crystal; symmetry; functional; result
Ca2In7Sn2; C2/m; r²SCAN; "elastic constant (C11) 59.4 GPa; elastic constant (C12) 34.6 GPa; elastic constant (C13) 31.1 GPa; elastic constant (C22) 53.3 GPa; elastic constant (C23) 38.2 GPa; elastic constant (C33) 51.9 GPa"
W₂Co₃Rh₃; #6; r²SCAN; "elastic constant (C11) 489 GPa; elastic constant (C12) 133 GPa; elastic constant (C13) 172 GPa; elastic constant (C22) 485 GPa; elastic constant (C23) 174 GPa; elastic constant (C33) 456 GPa"
Ru₂PdGa₃; #65; r²SCAN; "elastic constant (C44) 88.8 GPa; elastic constant (C55) 104 GPa; elastic constant (C66) 104 GPa"
ZrRhIn₅; #123; r²SCAN; "elastic constant (C11) 155 GPa; elastic constant (C12) 51.1 GPa; elastic constant (C13) 70.5 GPa; elastic constant (C33) 153 GPa; elastic constant (C44) 36.8 GPa; elastic constant (C66) 33.9 GPa"
NbMnPd₂; #123; r²SCAN; "elastic constant (C11) 212 GPa; elastic constant (C12) 126 GPa; elastic constant (C13) 130 GPa; elastic constant (C33) 289 GPa; elastic constant (C44) 107 GPa; elastic constant (C66) 112 GPa"
Ag7NiF12; R-3; r²SCAN+U; "elastic constant (C11) 36.6 GPa; elastic constant (C12) 17.5 GPa; elastic constant (C13) 16.2 GPa; elastic constant (C33) 31.0 GPa; elastic constant (C44) 7.0 GPa; elastic constant (C14) 1.2 GPa"
MnH₂C₆O₄S; #15; r²SCAN+rVV10; elastic constant (C46) -4.0 GPa
Mn₆RuRh; #123; r²SCAN; "elastic constant (C11) 225 GPa; elastic constant (C12) 32.2 GPa; elastic constant (C13) 111 GPa; elastic constant (C33) 170 GPa; elastic constant (C44) 120 GPa; elastic constant (C66) 65.3 GPa"
barium dicarbide; #15; r²SCAN; elastic constant (C46) 6.5 GPa
Rb₂Li₂CeSe₄; #12; r²SCAN+rVV10; "elastic constant (C11) 61.9 GPa; elastic constant (C12) 15.1 GPa; elastic constant (C13) 19.3 GPa; elastic constant (C22) 64.9 GPa; elastic constant (C23) 19.0 GPa; elastic constant (C33) 47.2 GPa"
LiEu₂IrO₆; #14; r²SCAN; "elastic constant (C11) 188 GPa; elastic constant (C12) 81.8 GPa; elastic constant (C13) 81.9 GPa; elastic constant (C22) 142 GPa; elastic constant (C23) 88.5 GPa; elastic constant (C33) 202 GPa"
Ag8Zn2In; C2/m; r²SCAN; "elastic constant (C11) 136 GPa; elastic constant (C12) 94.8 GPa; elastic constant (C13) 61.3 GPa; elastic constant (C22) 117 GPa; elastic constant (C23) 92.2 GPa; elastic constant (C33) 143 GPa"
C₄H₁₆N₂O₈S₂Zn; #12; r²SCAN+rVV10; "elastic constant (C11) 38.8 GPa; elastic constant (C12) 8.3 GPa; elastic constant (C13) 19.0 GPa; elastic constant (C22) 46.0 GPa; elastic constant (C23) 11.4 GPa; elastic constant (C33) 24.6 GPa"
Y₁₂Ni₅In; #71; r²SCAN; "elastic constant (C11) 97.5 GPa; elastic constant (C12) 32.9 GPa; elastic constant (C13) 42.7 GPa; elastic constant (C22) 96.0 GPa; elastic constant (C23) 36.6 GPa; elastic constant (C33) 107 GPa"
K₃Au₅Pb; #74; r²SCAN; "elastic constant (C11) 66.4 GPa; elastic constant (C12) 27.5 GPa; elastic constant (C13) 37.6 GPa; elastic constant (C22) 71.1 GPa; elastic constant (C23) 39.3 GPa; elastic constant (C33) 56.9 GPa"
C₂₂H₂₄O₁₆Sm₂; #2; r²SCAN+rVV10; "elastic constant (C11) 57.6 GPa; elastic constant (C12) 10.8 GPa; elastic constant (C13) 13.7 GPa; elastic constant (C22) 52.5 GPa; elastic constant (C23) 24.7 GPa; elastic constant (C33) 93.0 GPa"